TiSiP$_{2}$ (Pm); BEEF-vdW; enthalpy of formation: -0.55 eV atom⁻¹
RbCsAg4P2 (I-4m2); r2SCAN; enthalpy of formation: -0.21 eV atom⁻¹
HfNi$_{4}$Pt (F$\bar{4}$3m); HSE06; enthalpy of formation: -0.45 eV atom⁻¹
YZrSb (P4/nmm); HSE06; enthalpy of formation: -0.98 eV atom⁻¹
Be$_{3}$CdSe$_{2}$Te$_{2}$ (C2); SevenNet-0 (machine-learned potential); enthalpy of formation: -0.53 eV atom⁻¹
VCrW (I4mm); PBEsol; enthalpy of formation: -0.06 eV atom⁻¹
HfTaAl2 (P4/mmm); HSE06 (remark: doubtful: it includes the strain energy of another functional's geometry); enthalpy of formation: -0.32 eV atom⁻¹
Ta$_{5}$Nb$_{3}$Pt$_{4}$ (I4mm); optB88-vdW (remark: doubtful: it includes the strain energy of another functional's geometry); enthalpy of formation: -0.43 eV atom⁻¹
CuNiP (P4/nmm); WC (remark: doubtful: it includes the strain energy of another functional's geometry); enthalpy of formation: -0.29 eV atom⁻¹
Ca$_{6}$AlGa$_{3}$As$_{8}$ (P1); SCAN (remark: doubtful: it includes the strain energy of another functional's geometry); enthalpy of formation: -1.00 eV atom⁻¹
CaZn$_{2}$Cu$_{4}$ (I4/mmm); LDA; enthalpy of formation: -0.14 eV atom⁻¹
SrGe2Br3Cl3 (Cm); PET-MAD-S 1.6 (machine-learned potential) (remark: doubtful: it includes the strain energy of another functional's geometry); enthalpy of formation: -1.38 eV atom⁻¹
TaAlAg4 (F-43m); mBEEF; enthalpy of formation: 0.52 eV atom⁻¹
MgGe$_{5}$ (P$\bar{6}$2m); HSE06; enthalpy of formation: 0.32 eV atom⁻¹
C$_{2}$Si$_{3}$ (Cm); HSE06; enthalpy of formation: 0.56 eV atom⁻¹
Ca$_{2}$TeI$_{2}$ (R$\bar{3}$m); optB88-vdW; enthalpy of formation: -1.93 eV atom⁻¹
NaTl$_{3}$Br$_{4}$ (Cmmm); r2SCAN; enthalpy of formation: -1.25 eV atom⁻¹
NaKS (P4/nmm); HSE06; enthalpy of formation: -0.93 eV atom⁻¹
ScTaTi$_{2}$P$_{2}$ (I4mm); r2SCAN; enthalpy of formation: -1.09 eV atom⁻¹
Ag$_{3}$Al$_{5}$ (Fmm2); PET-OMAD-S (machine-learned potential); enthalpy of formation: -0.06 eV atom⁻¹
CaGe4O9 (C2); LDA; enthalpy of formation: -2.19 eV atom⁻¹
Ca$_{4}$N$_{2}$Se (Cmcm); PBEsol; enthalpy of formation: -1.20 eV atom⁻¹
TaVCN (P-3m1); PBEsol; enthalpy of formation: -0.68 eV atom⁻¹
AgCNTe (Pnnm); PET-OMat-S (machine-learned potential); enthalpy of formation: 0.30 eV atom⁻¹
Cd8SSe7 (P3m1); r2SCAN; enthalpy of formation: -0.77 eV atom⁻¹
LiMgPdSn-type CrFeCoGe; PET-OMat-S (machine-learned potential); enthalpy of formation: -0.07 eV atom⁻¹
CaAg$_{2}$Cu$_{4}$ (I4/mmm); LDA; enthalpy of formation: -0.01 eV atom⁻¹
Sr$_{2}$PtGe (Amm2); PET-OMAD-S (machine-learned potential); enthalpy of formation: -0.74 eV atom⁻¹
HHgCl3 (P-1); rVV10; enthalpy of formation: -0.67 eV atom⁻¹
Li$_{2}$PbGeTe$_{4}$ (I$\bar{4}$2m); PET-OMat-S (machine-learned potential); enthalpy of formation: -0.48 eV atom⁻¹
Mg$_{6}$InAl (P4/mmm); r2SCAN; enthalpy of formation: -0.05 eV atom⁻¹
TaRh$_{2}$Cu (P4/mmm); r2SCAN; enthalpy of formation: -0.49 eV atom⁻¹